Simulation summary

bond scission of adsorbed CHCO that gives CHC* and O* on ruthenium (10-15) by optB88-vdW//rev-vdW-DF2 (remark: not checked against measurements) => reaction energy (each species adsorbed separately) -1.24 eV
the reaction SiH2Br2* → SiH2Br* + Br* on Mo(110) by RPBE//rev-vdW-DF2 (remark: not checked against measurements) => reaction energy (each species adsorbed separately) -1.16 eV